Computed values

monoclinic CsNaCu₆S₄ in C2/m, monoclinic
functional: r2SCAN meta-GGA
calculated least direct gap: 0.85 eV

hexagonal TlOF in P6₃mc, hexagonal
functional: HSE06 hybrid DFT
calculated least direct gap: 1.46 eV

K2TlBiCl6 in Fm-3m
functional: HSE06 hybrid DFT
calculated least direct gap: 2.44 eV
calculated band gap with spin-orbit coupling: 1.08 eV

tetragonal KCaP in P4/nmm, tetragonal
functional: HSEsol
calculated least direct gap: 2.64 eV
density: 1.99 g/cm³
energy above competing phases: -49 meV/atom

CdGa2SiSb4 in I-42m
functional: HSE06 hybrid DFT
calculated least direct gap: 0.71 eV

hexagonal MnScO₃ in P6₃cm, hexagonal
functional: r2SCAN+U
calculated least direct gap: 1.36 eV

orthorhombic CoU₂O₆ in Immm, orthorhombic
functional: r2SCAN+U
calculated least direct gap: 0.63 eV

tetragonal CsNaIn₂Te₄ in I422, tetragonal
functional: HSE06 hybrid DFT
calculated least direct gap: 2.02 eV